First-principles data

hexagonal NdGaGe (space group P-6m2) | PBE (remark: not the ground state) | density of states within about 0.2 eV of the Fermi level: 1.437 states/eV per atom | mean Fermi velocity: 1.910 10⁵ m/s | spin polarisation near the Fermi level: 69.26 % | largest spin moment on one atom: 3.129 μB
orthorhombic zinc germanium nitride (space group Pna21) | r²SCAN (remark: doubtful: it includes the strain energy of another functional's geometry) | energy relative to the P21/c structure: -80.36 meV/atom
tetragonal LiBiZr2O6 (space group P4/mmm) | r²SCAN | computed smallest direct gap: 2.876 eV
monoclinic Sn3GeSi2N8 (space group Pm), -0.75% biaxial strain in the (001) plane | SevenNet-0 (machine-learned potential) | volume: 14 Å³/atom
SiSn (space group P63mc) | LDA | elastic constant C33: 150.4 GPa | elastic constant C44: 34.49 GPa | Poisson's ratio (Hill average): 0.231 | Vickers hardness (empirical estimate): 6.552 GPa | longitudinal speed of sound in a polycrystal: 5.132 km/s | transverse speed of sound in a polycrystal: 3.034 km/s
rhombohedral Ag3CuI4 (space group R-3m) | GFN1-xTB (tight binding) (remark: doubtful) | hole mass (harmonic mean over directions): 0.442 m_e
trigonal Ga3AlIn2N6 (space group P31m) | TPSS | hole mass (harmonic mean over directions): 0.363 m_e
rhombohedral zinc metasilicate (space group R32) | PBEsol | lowest optical phonon at the zone centre (negative if imaginary): 87.36 cm⁻¹
monoclinic ScInSi2O7 (space group C2), +1% biaxial strain in the (001) plane | PBEsol | longest distance from Sc to its first shell of neighbours: 2.184 Å | strain normal to the (001) plane: -1.080 %
orthorhombic CuAl4 (space group Ccce), at 7.5 GPa | PBEsol | computed band gap: 0.0 eV
orthorhombic YSc2N3 (space group Immm), +1% uniaxial strain along [100] | SevenNet-l3i5 (machine-learned potential) | lowest optical phonon at the zone centre (negative if imaginary): 177.2 cm⁻¹
cubic ScIn3N4 (space group Pm-3m) | PET-MAD-S 1.6 (machine-learned potential) | lowest optical phonon at the zone centre (negative if imaginary): 129.0 cm⁻¹
BaMg2Pb (space group P4/mmm) | PET-MAD-S 1.6 (machine-learned potential) | volume: 32 Å³/atom
rhombohedral RbNdTe2 (space group R-3m) | PBEsol | density of states within about 0.2 eV of the Fermi level: 1.678 states/eV per atom | mean Fermi velocity: 0.532 10⁵ m/s | spin polarisation near the Fermi level: 99.73 % | largest spin moment on one atom: 2.987 μB
orthorhombic AuVOSe (space group Pmm2), on the lattice of AgVOSe | PBEsol | net magnetic moment: 0.4 μB/atom
cubic perovskite silver tantalate, +3% biaxial strain in the (001) plane | PBEsol | hole mass (harmonic mean over directions): 1.569 m_e | energy relative to the unstrained cell: 31.82 meV/atom | mean in-plane stress, positive in tension: 13.04 GPa